Calculated properties

A two-dimensional (2D) nanosheet of MnPTe₃ was studied in DFT (PBEsol), where its density of states within about 0.2 eV of the Fermi level equals 0.725 states/eV per atom, its spin polarisation near the Fermi level equals -46.08 % and its largest spin moment on one atom equals 1.819 μB. hexagonal Nb₃TaC₄ [P6̄m2] was studied in MACE-MPA-0 (machine-learned potential), where its formation energy equals -0.43 eV per atom. Within WC, a two-dimensional (2D) nanosheet of WTaTe₄ is found to have a density of states within about 0.2 eV of the Fermi level of 0.667 states/eV per atom. triclinic BiNa₂SbO₄ [P1] was studied in RPBE+D3, where its electron effective mass equals 0.47 electron masses. Within DFT (PBEsol), hexagonal SnGe [P6₃mc] (-2.4% [0001] uniaxial strain) is found to have a lattice constant a of 4.331 Å, a lattice constant c of 6.917 Å, a density of 5.655 g/cm³, a mean distance to the nearest neighbour of 2.624 Å, a shortest distance from Sn to its first shell of neighbours of 2.624 Å and a longest distance from Sn to its first shell of neighbours of 2.636 Å. Within DFT (r2SCAN), cubic CoZrP [F4̄3m] is found to have an elastic constant C44 of 83.74 GPa, a Poisson's ratio (Hill average) of 0.281, a longitudinal speed of sound in a polycrystal of 6.767 km/s, a transverse speed of sound in a polycrystal of 3.735 km/s and an elastic Debye temperature of 499.7 K. ErNi4Ag [F-43m] (-1% biaxial strain in the (001) plane) was studied in DFT (r2SCAN) (remark: doubtful), where its magnetic moment equals 0.74 μB per atom. orthorhombic GeSi₃O₈ [Cmmm] (biaxially strained by +1% in the (001) plane) was studied in HSE06@PBE, where its calculated band gap equals 5.80 eV. Within BLYP, VNbO4 [Pmma] is found to have a density of states within about 0.4 eV of the Fermi level of 0.421 states/eV per atom, a spin polarisation near the Fermi level of 46.28 % and a largest spin moment on one atom of 1.423 μB. cubic perovskite TiSnO₃ was studied in hybrid DFT (HSE06), where its calculated smallest direct gap equals 2.046 eV. A sheet of FeBr2 (+2% biaxial strain in its plane) was studied in DFT-LDA, where its work function equals 5.11 eV. Within PBE+U, Gd5Co2In4 [Pbam] is found to have a calculated gap between filled and empty bands at the mesh's k-points, which can be wider than the band gap (0 if under 0.1 eV) of 0.00 eV. Within PET-OMat-S (machine-learned potential), orthorhombic TiTa₂HfSi₄ [Pmmm] (remark: without LO-TO splitting) is found to have a highest zone-center phonon of 382 cm⁻¹. CTiO4 [I41/amd] was studied in DFT (PBE), where its bulk modulus equals 185 GPa. rhombohedral Al₂YLaO₆ [R32] (biaxially strained by -0.5% in the (0001) plane) was studied in DFT (PBE), where its energy relative to the unstrained cell equals 0.860 meV/atom and its mean in-plane stress, positive in tension equals -2.250 GPa. trigonal WNbS₃Se [P3m1] (-2% [112̄0] uniaxial strain) was studied in PBE+D3(BJ), where its volume equals 18.4 Å³ per atom. trigonal Ca₂SrF₆ [P3̄m1] (biaxially strained by -1.2% in the (0001) plane) was studied in DFT (PBE), where its volume equals 14.8 Å³ per atom. Ag2TaNbO6 [R-3] (+2% uniaxial strain along [0001]) was studied in optB88-vdW (remark: doubtful), where its hole mass (harmonic mean over directions) equals 1.626 m_e. Within GW (G0W0 from PBE), cubic zinc telluride [F4̄3m] (biaxially strained by -0.5% in the (001) plane) is found to have a calculated band gap of 1.96 eV. In experiments on unstrained ZnTe (F-43m), the band gap is 2.26 eV (298 K). Cs2SnSiO4 [P-3m1] was studied in DFT-LDA, where its calculated band gap equals 0.00 eV. Within optB88-vdW, tetragonal Ca₄PBiO [I4mm] (+1% biaxial strain in (100), no Poisson relaxation) is found to have an energy relative to the unstrained cell of 1.805 meV/atom and a mean in-plane stress, positive in tension of 1.185 GPa. MgSn5O6 [P4mm] (+1.5% biaxial strain in the (001) plane) was studied in rev-vdW-DF2, where its volume equals 18.2 Å³ per atom. rhombohedral In₃Sc₄N₇ [R3̄m] (ordering with R3̄m symmetry, 14% of pairs unlike) was studied in PET-OMAD-S (machine-learned potential), where its bulk modulus equals 191 GPa. Within revPBE, a sheet of Zr2SnPtSe8 is found to have an ionization energy of 5.52 eV.